monoclinic Ta₂S₅ in P2₁/m; r2SCAN+rVV10; crystal density 6.20 g/cm3; E_hull (compound itself excluded from the hull) 14 meV atom⁻¹; cohesive energy (E_coh) 5.64 eV atom⁻¹
triclinic CuCoO₃ in P1̄; r2SCAN+U+rVV10; crystal density 6.10 g/cm3; E_hull (compound itself excluded from the hull) 111 meV atom⁻¹
Na3SiB3O8 in P-4; r²SCAN; magnetic moment 0.0 μB/atom
orthorhombic CsSb₂Cl₇ in Pnma; r²SCAN; calculated bandgap 3.7 eV